We ran DFT-HSE06 on W2IrCo (space group P4/mmm) and found that its average DOS within approximately ±0.2 eV of the Fermi level is 0.329 states/eV per atom, its average electron speed at the Fermi level is 8.960 10⁵ m/s, its Hill shear modulus is 187.4 GPa, its Hill-averaged Young's modulus is 475.2 GPa, its elastic modulus C11 is 722.4 GPa and its elastic modulus C12 is 102.0 GPa.
When PtRh2 (space group P-3m1) (lattice fixed to that of PtPd2) is calculated with r²SCAN+rVV10, the average DOS within approximately ±0.2 eV of the Fermi level is 1.661 states/eV per atom and the average electron speed at the Fermi level is 3.835 10⁵ m/s.
We ran DFT (LDA) on LuNbSi (space group P4/nmm) and found that its average DOS within approximately ±0.2 eV of the Fermi level is 0.942 states/eV per atom.
When Ti3S2Se4 (space group P-3m1) is calculated with rVV10, the average DOS within approximately ±0.2 eV of the Fermi level is 0.297 states/eV per atom.
We ran HISS on Ta2Ti2VN5 (space group P-6m2) and found that its average DOS within approximately ±0.2 eV of the Fermi level is 0.336 states/eV per atom.
When Au2Ag (space group I4/mmm) (lattice fixed to that of Au2In) is calculated with AM05, the average DOS within approximately ±0.2 eV of the Fermi level is 0.275 states/eV per atom and the average electron speed at the Fermi level is 11.91 10⁵ m/s.
We ran DFT-HSE06 on W3CuAl2 (space group P2/m) (lattice fixed to that of Ti3CuAl2) and found that its average DOS within approximately ±0.2 eV of the Fermi level is 0.451 states/eV per atom.
We ran DFT (LDA) on CsCl-type VRu (+3% equibiaxial strain in (110)) and found that its average DOS within approximately ±0.2 eV of the Fermi level is 1.821 states/eV per atom and its average electron speed at the Fermi level is 2.750 10⁵ m/s.